tetragonal ZrBi₂ in I4/mmm was studied in r2SCAN+rVV10, where its a-axis plasma energy ħω_p equals 5.69 eV, its ωp (E ∥ b) equals 5.69 eV, its plasma frequency for light polarized along c equals 6.16 eV and its maximum plasma frequency over all directions equals 6.16 eV. Cu4ZrTe4 in P-43m was studied in HSE06, where its calculated band gap Eg equals 2.0 eV. Within r2SCANh, hexagonal InGaS₃ in P6₁ (remark: without LO-TO splitting) is found to have a highest Γ-point phonon frequency of 384 cm-1. MgAl₂O₄ spinel in Fd3̄m (temperature: 300, mass of: Mg, mass: 65.4) was studied in Boltzmann equation in the hybrid HSE06, with Mg's mass set to 65.4, where its relative coherence contribution to the lattice thermal conductivity at room temperature (BTE, HSE06, mass of one element modified) equals 3.59 %, its four-phonon scattering fraction for heat-carrying phonons at room temperature (BTE, HSE06, one element's mass changed) equals 2.1 %, its median mean free path for heat conduction at room temperature from the phonon Boltzmann equation with HSE06 and a modified mass for one element equals 107.8 nm, its lattice thermal conductivity along the a axis at room temperature from the Boltzmann transport equation using HSE06, with the mass of one element altered equals 30.97 W/m·K, its BTE-calculated LTC along the b axis at room temperature using the HSE06 hybrid functional with one element assigned a different mass equals 30.97 W/m·K and its c-axis lattice thermal conductivity κl at room temperature from Boltzmann transport with the HSE06 hybrid functional and a modified mass for one element equals 30.97 W/m·K. Within r2SCAN+rVV10, rhombohedral ordered HgTe₀.₅S₀.₅ in R3m is found to have a photon-energy span of the hyperbolic band of 0.00 eV, a chroma in the L*a*b* color space of 7, a color coordinate L* of 66, an a* (redness/greenness) of -1, a yellowness (b*) of 6.5 and a solar-weighted absorptance of a planar surface of 68 %. Within DD-r2SCANH with spin-orbit coupling, orthorhombic Sc₂GeO₅ in Amm2 is found to have a lowest direct band-to-band transition energy minus band gap in DD-r2SCANH of 0.00 eV. tetragonal MgFeGaO₄ in P4₁22 (double counting: following, bands: pbesol, kelvin: 600, wavelength: 633) was studied in PBEsol+DMFT at 600 K with no U on the anions, paramagnetic, at long wavelengths, where its static electronic refractive index (DFT+DMFT) equals 1.938. orthorhombic Nb₇B₄C₄(001) in Immm was studied in r2SCAN, where its surface energy equals 1.5 J/m2. Within PBEsol, rhombohedral Ca₃Ni₈Pt in R3̄m is found to have a volume of 14 Å3/atom. Within G₀W₀@r2SCAN, cubic BaTiF₆ in Fm3̄m is found to have an onset energy of fast electron-initiated impact ionization (G0W0) of 12.91 eV, a calculated G₀W₀ bandgap Eg entering the impact ionisation rates of 9.73 eV and an electron lifetime τ(Ec + 15 eV) from G_0W_0 of 7.61 fs. Within AMSET without the carriers' screening of phonons (r2SCAN's bands fitted to HSE06's, with spin-orbit coupling), HgBeSe2 in I-42d is found to have an AMSET-calculated electron mobility μe at 600 K of 70 cm²/Vs, a maximum n-type power factor at 600 K (AMSET) of 2.9 μW/(cm K²), a S (AMSET, ne = 10¹⁹ cm⁻³, T = 600 K) of -171 μV K⁻¹, a zT_max (n-type, 600 K, assumed κ_lat) of 0.15, an AMSET electron mobility along the second-best axis at 600 K of 74 cm²/Vs and a polar optical phonon scattering rate of electrons in the pure crystal at 600 K of 135.9 per ps. Within r2SCAN, triclinic Sr₃Ge₂B₆O₁₆ in P1̄ is found to have a bulk elastic modulus of 92 GPa.